PBE run on In₅AlN₆ in P3m1, silicon incorporated on the indium sublattice (site 1 of 5), site fraction 1/15 finished: lattice constant a = 3.471 Å, lattice constant c = 16.98 Å, average distance from the dopant site to its 4 nearest neighbors = 1.802 Å, relative change in volume per atom = -2.649 %
PBEsol run on In₄AsN₃ in P-43m finished: volume = 18.2 Å^3/atom
PBEsol run on Zn2Al3 in Immm finished: lattice constant a = 2.782 Å, b-axis lattice constant = 3.922 Å, lattice constant c = 14.24 Å, mass density = 4.526 g/cc, mean nearest-neighbor separation = 2.782 Å, minimum distance between any two atoms = 2.782 Å
PBE run on CdCuSeSO₈ in Cm finished: formation energy from the elements = -0.94 eV/atom
PBE+D3 run on Te₅Se(100) surface in P2, 17.4-Å-thick slab finished: theoretical bandgap energy = 0.48 eV
PBE run on Sn₂Si₃CGe₄ in Imm2 finished: electronic density of states near the Fermi level (within about 0.2 eV) = 0.116 states/eV per atom
PBEsol run on HfZrSi₂(010) surface in P2₁/c, 13.8-Å-thick slab finished: electronic density of states near the Fermi level (within about 0.2 eV) = 0.484 states/eV per atom
PBE+D2 run on ZrSeTe in P-3m1, two-dimensional crystal, layer count 1 finished: electronic density of states near the Fermi level (within about 0.2 eV) = 0.263 states/eV per atom